| Compound | Space group | Case | Method | Remark | ΔHf [eV/atom] |
|---|---|---|---|---|---|
| PdPtTe4 | Pca2_1, #29 | - | MACE-MPA-0 (machine-learned potential) | - | -0.3 |
| SbB7P6As2 | P3m1, #156 | - | DFT-r2SCAN | - | -0.3 |
| Rb2TaBr2I4 | I4/mmm, #139 | - | DFT-PBEsol | - | -1.2 |
| CrMnF6 | R-3, #148 | - | vdW-DF-cx | doubtful: it includes the strain energy of another functional's geometry | -2.5 |
| W2MoSe3STe2 | P1, #1 | P1 chemical order, 38% hetero-pairs | PET-OMat-S+D3(BJ) (machine-learned potential) | - | -0.5 |
| PAs3Te6 | P21/m | - | DFT-PBEsol | - | 0.1 |
| AcAgTeO6 | P312, #149 | - | DFT-r2SCAN | doubtful: the cells may be in different spin or electronic states, so their differences needn't come from the stated change | -1.6 |
| LaNbS4 | I4_1/a, #88 | - | DFT (LDA) | - | -1.4 |
| MgHg2Zn3Te6 | Pmm2, #25 | - | DFT (LDA) | doubtful: it includes the strain energy of another functional's geometry | -0.3 |
| HfTiZr2Se2Te6 | P1, #1 | - | DFT (LDA) | doubtful: it includes the strain energy of another functional's geometry | -0.9 |
| Mn5Si2Al | I4/mmm | - | DFT-PBEsol | - | -0.3 |
| Sr2CuInO3S | P4/nmm, #129 | - | DFT-HSE06 | - | -1.9 |
| YSb2 | P4/nmm, #129 | - | DFT-r2SCAN | - | -0.8 |
| TiPdGe | F-43m | - | SCAN | doubtful: it includes the strain energy of another functional's geometry | -0.8 |
| ordered MnS0.75Se0.25 | P3m1, #156 | - | DFT-r2SCAN | doubtful: it includes the strain energy of another functional's geometry | -1.0 |
| Ca2ScSbO6 | Fm-3m, #225 | - | DFT-r2SCAN | - | -2.9 |
| Lu4Pd5In | P4/mmm, #123 | - | r2SCAN-L | doubtful: it includes the strain energy of another functional's geometry | -0.8 |
| SnPtSSe3 | Cm, #8 | - | RPA@r2SCAN | - | -0.5 |
| Cu2CdGeS2Se2 | C2 | - | DFT (LDA) | doubtful: it includes the strain energy of another functional's geometry | -0.4 |
| Ti6P2O | C2/m | - | DFT-HSE06 | - | -1.4 |
| InCuSb | F-43m | - | DFT-PBEsol | - | 0.0 |
| La7O5F11 | C2 | - | SevenNet-l3i5 (machine-learned potential) | - | -4.0 |
| Al6Ge5 | R-3c, #167 | - | r2SCAN+D3(BJ) | doubtful: it includes the strain energy of another functional's geometry | 0.1 |
| NaBe2Zn2P3 | R3m, #160 | R3m chemical order, 67% hetero-pairs | DFT (LDA) | doubtful: it includes the strain energy of another functional's geometry | -0.3 |